Computed values

| Formula | Case | Method | Remark | ΔE_seg,FS of an interstitial solute from bulk Ti, no solute repositioning after cleavage (negative if bound) [eV] |
|---|---|---|---|---|
| hcp-Ti STGB (10-11)[1-210] with O solute | solute coverage of one atom per 0.78 nm² | r²SCAN | not checked against measurements; the host has moments that may be an artifact | -0.14 |